{"formula": "Ni38TeO40", "sg": "Cm", "xc": "r2SCAN+U", "density [g/cm3]": 6.71, "E_hull (compound itself excluded from the hull) [meV/atom]": 40}
{"formula": "Sc2Fe3Al", "sg": "R-3m", "xc": "DFT (r2SCAN)", "mean energy for a set of vacant lattice sites [eV]": 2.44}